We ran r²SCAN ΔSCF on r²SCAN+rVV10 geometries on a surface N atom (bonded to 3 Si, and to Hf of the adsorbate; 2.1 Å below the adsorbate-free surface's top heavy atom) beside the adsorbed product of the step N-H* + HfCl4 → N-HfCl3* + HCl on a-Si3N4 with 4.3 NH2 sites and 4.3 NH sites per nm² of surface (coverage 0.86 per nm²) (remark: its lab check passed, but had no case like this; one small patch, and a learned potential made the glass; the surface is metastable, as it has a lower form; the product may have lower forms) and found that its N 1s binding energy (referenced to the vacuum level of the adsorbate-free surface, calibrated to one measured line) is 401.70 eV, its ΔBE(N 1s) vs. the substrate peak is 0.68 eV, its initial-state contribution to the N 1s core-level shift relative to the substrate peak is 0.89 eV and its core-hole screening contribution to the N 1s BE shift relative to the substrate signal is -0.21 eV.